Mn2Fe2PdCo intermetallic (P2/m, #10) by MACE-MPA-0 (machine-learned potential) (remark: without LO-TO splitting) -> highest zone-center phonon 227 cm⁻¹
1T-HfSe2 (P-3m1, #164), [1-100]–[0001] shear strain: +4.5% by MACE-MPA-0+D3(BJ) (machine-learned potential) (remark: without LO-TO splitting) -> highest zone-center phonon 213 cm⁻¹
Cd2Zn4SeS5 (P1, #1) by DFT (PBEsol) (remark: without LO-TO splitting) -> highest zone-center phonon 324 cm⁻¹
ZrTaAl4 intermetallic (F-43m, #216) by DFT (PBEsol) (remark: without LO-TO splitting) -> highest zone-center phonon 524 cm⁻¹
Zn5S2Se2Te (I-4m2, #119) by DFT (PBEsol) (remark: without LO-TO splitting) -> highest zone-center phonon 301 cm⁻¹
In3GaAl2N6 (P3m1) by r2SCAN meta-GGA (remark: without LO-TO splitting) -> highest zone-center phonon 805 cm⁻¹
Ga2PSb (R3m) by DFT (PBEsol) (remark: without LO-TO splitting) -> highest zone-center phonon 351 cm⁻¹
RhPt2Zn intermetallic (Cmmm, #65), under biaxial strain of -1.5% in the (001) plane by DFT (PBEsol) (remark: without LO-TO splitting) -> highest zone-center phonon 246 cm⁻¹
rubidium titanium chloride Rb2TiCl6 (P-3m1, #164) by DFT (PBEsol) (remark: without LO-TO splitting) -> highest zone-center phonon 324 cm⁻¹
Zr4Si2CN (P-3m1, #164) by DFT (PBEsol) (remark: without LO-TO splitting) -> highest zone-center phonon 575 cm⁻¹
Mn2CoPt9 intermetallic (P-3m1, #164) by r2SCAN meta-GGA (remark: not the ground state; without LO-TO splitting) -> highest zone-center phonon 211 cm⁻¹
LuInB2O6 (R-3, #148) by PET-OMAD-S (machine-learned potential) (remark: without LO-TO splitting) -> highest zone-center phonon 1192 cm⁻¹
AgSO3 (P21/m, #11) by DFT (PBEsol) (remark: without LO-TO splitting) -> highest zone-center phonon 1094 cm⁻¹
hafnium niobium phosphide HfNb3P4 (Pm-3m, #221) by DFT (PBEsol) (remark: without LO-TO splitting) -> highest zone-center phonon 373 cm⁻¹
TiSe2I2 (C2/m, #12), using the ZrSe2I2 cell parameters by PET-OMat-S+D3(BJ) (machine-learned potential) (remark: without LO-TO splitting) -> highest zone-center phonon 321 cm⁻¹
stannite Cu2HgSiTe4, under biaxial strain of +2% in the (110) plane by r2SCAN meta-GGA (remark: without LO-TO splitting) -> highest zone-center phonon 339 cm⁻¹
AlSbO4 (Cmcm, #63) by DFT (PBEsol) (remark: without LO-TO splitting) -> highest zone-center phonon 828 cm⁻¹
Hg2Zn5STe6 (R3m) by PET-OMat-S (machine-learned potential) (remark: without LO-TO splitting) -> highest zone-center phonon 288 cm⁻¹
Zr2TiAg intermetallic (P4/mmm, #123), using the Zr2TiCu cell parameters by PET-MAD-S 1.6 (machine-learned potential) (remark: doubtful: it relaxed to a cell whose proportions differ from the given one's by over 8%; without LO-TO splitting) -> highest zone-center phonon 233 cm⁻¹
BaScAu2 (P4/mmm) by PET-OMat-S (machine-learned potential) (remark: without LO-TO splitting) -> highest zone-center phonon 161 cm⁻¹
Sr2ZrAlO6 (Fm-3m) by PET-OMAD-S (machine-learned potential) (remark: without LO-TO splitting) -> highest zone-center phonon 783 cm⁻¹
Ta5Zn (P-62m) by r2SCAN meta-GGA (remark: without LO-TO splitting) -> highest zone-center phonon 185 cm⁻¹
CdCuOS (P4/nmm, #129) by HSE06 hybrid DFT (remark: doubtful: it relaxed to a cell whose proportions differ from the given one's by over 8%; without LO-TO splitting) -> highest zone-center phonon 618 cm⁻¹
Y4P3Sb (Cmmm) by PET-OMat-S (machine-learned potential) (remark: without LO-TO splitting) -> highest zone-center phonon 287 cm⁻¹